Within r2SCAN, calcium incorporated on the zirconium sublattice in zircon-type ZrSiO4 is found to have a Bader charge of the Ca atom in charge state 0 of 1.61 e and a Bader charge of the Ca atom in charge state -2 of 1.61 e.